{"compound": "second intermediate in the aqueous cleavage of the Si-N bond of Si(CH3)(NH2)2-NHSiH3 (a cluster model of SiCN) by HO2⁻ (keeping its O-O bond)", "system": "3 further explicit waters, etchant at 1 mol/L, associative path; at this point: adduct", "method": "ωB97M-V/SMD//B3LYP-D4", "Si-N WBO (bond to leaving group)": 0.35, "charge of the central Si in Knizia's intrinsic atomic orbital scheme [e]": 1.64, "intrinsic atomic orbital (IAO) charge of the departing nitrogen [e]": -0.97, "Si-O WBO (newly formed bond)": 0.52}
{"compound": "the first intermediate in the aqueous cleavage of the Si-N bond of Si(NH2)2(OH)-NH2 (a cluster model of silicon nitride) by H2F3⁻", "system": "3 further explicit waters, etchant at 1 mol/L, associative path; at this point: adduct", "method": "ωB97M-V/SMD//B3LYP-D4", "Si-N WBO (bond to leaving group)": 0.81, "charge of the central Si in Knizia's intrinsic atomic orbital scheme [e]": 1.81, "intrinsic atomic orbital (IAO) charge of the departing nitrogen [e]": -1.05, "Si-F WBO (newly formed bond)": 0.49}
{"compound": "fourth transition state in the aqueous cleavage of the Si-N bond of SiF2-NH in the ring SiF2NH(SiH2NH)3 (a cluster model of silicon nitride) by OH⁻", "system": "3 further explicit waters, etchant at 1 mol/L, associative path; at this point: Si-N breaks and H transfer", "method": "ωB97M-V/SMD//B3LYP-D4", "Si-N WBO (bond to leaving group)": 0.22, "charge of the central Si in Knizia's intrinsic atomic orbital scheme [e]": 1.92, "intrinsic atomic orbital (IAO) charge of the departing nitrogen [e]": -0.98}
{"compound": "first intermediate of aqueous Si-N bond cleavage by H2O, assisted by NH3, in Si(NHSiH3)(OH)2-NHSiH3 (silicon nitride cluster model)", "system": "3 further explicit waters, etchant at 1 mol/L, associative path; at this point: adduct", "method": "ωB97M-V/SMD//B3LYP-D4", "Si-N WBO (bond to leaving group)": 0.68, "charge of the central Si in Knizia's intrinsic atomic orbital scheme [e]": 1.77, "intrinsic atomic orbital (IAO) charge of the departing nitrogen [e]": -1.17}
{"compound": "first transition state in the aqueous cleavage of the Si-N bond of Si(OSiH3)(NH2)2-NHSiH3 (a cluster model of silicon oxynitride) by water (helped by NH3)", "system": "3 further explicit waters, etchant at 1 mol/L, associative path; at this point: Si-O forms", "method": "ωB97M-V/SMD//B3LYP-D4", "Si-N WBO (bond to leaving group)": 0.76, "charge of the central Si in Knizia's intrinsic atomic orbital scheme [e]": 1.76, "intrinsic atomic orbital (IAO) charge of the departing nitrogen [e]": -1.18, "Wiberg bond order (WBO) of the forming silicon–oxygen bond": 0.18}
{"compound": "third transition state of the Si-N cleavage reaction in the aqueous etching of SiCN by HF (modeled with the SiF3-NHSi(CH3)3 cluster)", "system": "3 further explicit waters, etchant at 1 mol/L, associative path; at this point: Si-O forms", "method": "ωB97M-V/SMD//B3LYP-D4", "Si-N WBO (bond to leaving group)": 0.56, "charge of the central Si in Knizia's intrinsic atomic orbital scheme [e]": 2.03, "intrinsic atomic orbital (IAO) charge of the departing nitrogen [e]": -0.94, "Wiberg bond order (WBO) of the forming silicon–oxygen bond": 0.05}
{"compound": "first intermediate in the aqueous cleavage of the Si-N bond of Si(NHSiH3)2(NH2)-NH2 (a cluster model of silicon nitride) by F⁻ with NH4⁺", "system": "3 further explicit waters, etchant at 1 mol/L, its parts already together, associative path; at this point: adduct", "method": "ωB97M-V/SMD//B3LYP-D4", "Si-N WBO (bond to leaving group)": 0.73, "charge of the central Si in Knizia's intrinsic atomic orbital scheme [e]": 1.75, "intrinsic atomic orbital (IAO) charge of the departing nitrogen [e]": -1.00, "Si-F WBO (newly formed bond)": 0.44}
{"compound": "the first transition state in the aqueous cleavage of the Si-N bond of Si(OSiH3)3-NHSiH3 (a cluster model of silicon oxynitride) by HF with HCl", "system": "3 further explicit waters, etchant at 1 mol/L, its parts already together, associative path; at this point: Si-F forms and 2 H transfers", "method": "ωB97M-V/SMD//B3LYP-D4", "Si-N WBO (bond to leaving group)": 0.53, "charge of the central Si in Knizia's intrinsic atomic orbital scheme [e]": 1.89, "intrinsic atomic orbital (IAO) charge of the departing nitrogen [e]": -0.95, "Wiberg bond order (WBO) of the forming silicon–fluorine bond": 0.16}
{"compound": "TS2 (SiF3-NHCH3 + H3PO4, Si–N cleavage, SiCN cluster model, aq.)", "system": "3 further explicit waters, etchant at 1 mol/L, associative path; at this point: 2 H transfers", "method": "ωB97M-V/SMD//B3LYP-D4", "Si-N WBO (bond to leaving group)": 0.73, "charge of the central Si in Knizia's intrinsic atomic orbital scheme [e]": 1.97, "intrinsic atomic orbital (IAO) charge of the departing nitrogen [e]": -0.84}
{"compound": "intermediate in the aqueous cleavage of the Si-N bond of SiF3-NHSiH3 (a cluster model of silicon nitride) by acid hydrolysis with H3O⁺", "system": "no further explicit waters, etchant at 1 mol/L, associative path; at this point: adduct", "method": "ωB97M-V/SMD//B3LYP-D4", "Si-N WBO (bond to leaving group)": 0.53, "charge of the central Si in Knizia's intrinsic atomic orbital scheme [e]": 2.06, "intrinsic atomic orbital (IAO) charge of the departing nitrogen [e]": -0.94, "Si-O WBO (newly formed bond)": 0.43}
{"compound": "intermediate in the aqueous cleavage of the Si-N bond of Si(OH)3-NH2 (a cluster model of silicon nitride) by HF2⁻", "system": "4 further explicit waters, etchant at 1 mol/L, associative path; at this point: adduct", "method": "ωB97M-V/SMD//B3LYP-D4", "Si-N WBO (bond to leaving group)": 0.41, "charge of the central Si in Knizia's intrinsic atomic orbital scheme [e]": 1.90, "intrinsic atomic orbital (IAO) charge of the departing nitrogen [e]": -0.77, "Si-F WBO (newly formed bond)": 0.48}
{"compound": "the second transition state in the aqueous cleavage of the Si-N bond of Si(OH)3-NHSi(NH2)3 (a cluster model of silicon nitride) by OH⁻", "system": "3 further explicit waters, etchant at 1 mol/L, associative path; at this point: H transfer", "method": "ωB97M-V/SMD//B3LYP-D4", "Si-N WBO (bond to leaving group)": 0.49, "charge of the central Si in Knizia's intrinsic atomic orbital scheme [e]": 1.83, "intrinsic atomic orbital (IAO) charge of the departing nitrogen [e]": -1.07}
{"compound": "SiF3-NHSiH3 cluster model of silicon nitride at the fourth transition state of its aqueous Si-N bond cleavage by OH⁻", "system": "6 further explicit waters, etchant at 1 mol/L, associative path; at this point: Si-N breaks", "method": "ωB97M-V/SMD//B3LYP-D4", "Si-N WBO (bond to leaving group)": 0.07, "charge of the central Si in Knizia's intrinsic atomic orbital scheme [e]": 1.97, "intrinsic atomic orbital (IAO) charge of the departing nitrogen [e]": -1.01}
{"compound": "fourth transition state in the aqueous cleavage of the Si-N bond of Si(NH2)2(OH)-NH2 (a cluster model of silicon nitride) by H3PO4 with H3O⁺", "system": "3 further explicit waters, etchant at 1 mol/L, its parts already together, associative path; at this point: H transfer", "method": "ωB97M-V/SMD//B3LYP-D4", "Si-N WBO (bond to leaving group)": 0.46, "charge of the central Si in Knizia's intrinsic atomic orbital scheme [e]": 1.76, "intrinsic atomic orbital (IAO) charge of the departing nitrogen [e]": -0.76}
{"compound": "second intermediate minimum on the reaction profile for Si–N scission by OH⁻ in the water-solvated silicon nitride model cluster Si(NH2)2F-NHSiH3", "system": "6 further explicit waters, etchant at 1 mol/L, associative path; at this point: adduct", "method": "ωB97M-V/SMD//B3LYP-D4", "Si-N WBO (bond to leaving group)": 0.36, "charge of the central Si in Knizia's intrinsic atomic orbital scheme [e]": 1.80, "intrinsic atomic orbital (IAO) charge of the departing nitrogen [e]": -0.95, "Si-O WBO (newly formed bond)": 0.70}
{"compound": "first intermediate in the aqueous cleavage of the Si-N bond of Si(NH2)F2-N(SiH3)2 (a cluster model of silicon nitride) by HF with HCl", "system": "3 further explicit waters, etchant at 1 mol/L, its parts already together, associative path; at this point: adduct", "method": "ωB97M-V/SMD//B3LYP-D4", "Si-N WBO (bond to leaving group)": 0.79, "charge of the central Si in Knizia's intrinsic atomic orbital scheme [e]": 1.95, "intrinsic atomic orbital (IAO) charge of the departing nitrogen [e]": -1.32}
{"compound": "first transition state in the aqueous cleavage of the Si-N bond of Si(NH2)F2-NHSiH3 (a cluster model of silicon nitride) by two HF", "system": "3 further explicit waters, etchant at 1 mol/L, its parts already together, associative path; at this point: Si-F forms", "method": "ωB97M-V/SMD//B3LYP-D4", "Si-N WBO (bond to leaving group)": 0.89, "charge of the central Si in Knizia's intrinsic atomic orbital scheme [e]": 2.02, "intrinsic atomic orbital (IAO) charge of the departing nitrogen [e]": -1.21}
{"compound": "fourth transition state in the aqueous cleavage of the Si-N bond of SiF3-NHSiH3 (a cluster model of silicon nitride) by HF2⁻ with NH4⁺", "system": "3 further explicit waters, etchant at 1 mol/L, its parts already together, associative path; at this point: 2 H transfers", "method": "ωB97M-V/SMD//B3LYP-D4", "Si-N WBO (bond to leaving group)": 0.41, "charge of the central Si in Knizia's intrinsic atomic orbital scheme [e]": 1.96, "intrinsic atomic orbital (IAO) charge of the departing nitrogen [e]": -0.94}
{"compound": "Si(NH2)(OH)2-NHSiH3 (silicon nitride cluster model) + H2PO4⁻ in water at the first intermediate of Si-N cleavage", "system": "3 further explicit waters, etchant at 1 mol/L, associative path; at this point: adduct", "method": "ωB97M-V/SMD//B3LYP-D4", "Si-N WBO (bond to leaving group)": 0.75, "charge of the central Si in Knizia's intrinsic atomic orbital scheme [e]": 1.80, "intrinsic atomic orbital (IAO) charge of the departing nitrogen [e]": -1.19}
{"compound": "the second transition state in the aqueous cleavage of the Si-N bond of Si(OH)3-NHSiH3 (a cluster model of silicon nitride) by HF2⁻", "system": "2 further explicit waters, etchant at 1 mol/L, associative path; at this point: 2 H transfers", "method": "ωB97M-V/SMD//B3LYP-D4", "Si-N WBO (bond to leaving group)": 0.58, "charge of the central Si in Knizia's intrinsic atomic orbital scheme [e]": 1.88, "intrinsic atomic orbital (IAO) charge of the departing nitrogen [e]": -1.08}
{"compound": "second transition state for Si-N bond cleavage in the silicon nitride cluster model SiF3-N(SiH3)2 by HF in water", "system": "1 further explicit water, etchant at 1 mol/L, associative path; at this point: H transfer", "method": "ωB97M-V/SMD//B3LYP-D4", "Si-N WBO (bond to leaving group)": 0.70, "charge of the central Si in Knizia's intrinsic atomic orbital scheme [e]": 2.00, "intrinsic atomic orbital (IAO) charge of the departing nitrogen [e]": -1.34}
{"compound": "the first intermediate in the aqueous cleavage of the Si-N bond of SiF3-NHSiH3 (a cluster model of silicon nitride) by OH⁻", "system": "6 further explicit waters, etchant at 1 mol/L, associative path; at this point: adduct", "method": "ωB97M-V/SMD//B3LYP-D4", "Si-N WBO (bond to leaving group)": 0.72, "charge of the central Si in Knizia's intrinsic atomic orbital scheme [e]": 1.95, "intrinsic atomic orbital (IAO) charge of the departing nitrogen [e]": -1.19, "Si-O WBO (newly formed bond)": 0.71}
{"compound": "INT2 for Si–N bond cleavage in Si(OH)3-N(CH3)SiH3 (SiCN cluster model) by aqueous OH⁻", "system": "3 further explicit waters, etchant at 1 mol/L, associative path; at this point: adduct", "method": "ωB97M-V/SMD//B3LYP-D4", "Si-N WBO (bond to leaving group)": 0.34, "charge of the central Si in Knizia's intrinsic atomic orbital scheme [e]": 1.85, "intrinsic atomic orbital (IAO) charge of the departing nitrogen [e]": -0.80}
{"compound": "second transition state in the aqueous cleavage of the Si-N bond of Si(NH2)2(OH)-NHSiH3 (a silicon nitride cluster model) by F⁻", "system": "4 further explicit waters, etchant at 1 mol/L, associative path; at this point: H transfer", "method": "ωB97M-V/SMD//B3LYP-D4", "Si-N WBO (bond to leaving group)": 0.47, "charge of the central Si in Knizia's intrinsic atomic orbital scheme [e]": 1.80, "intrinsic atomic orbital (IAO) charge of the departing nitrogen [e]": -1.04}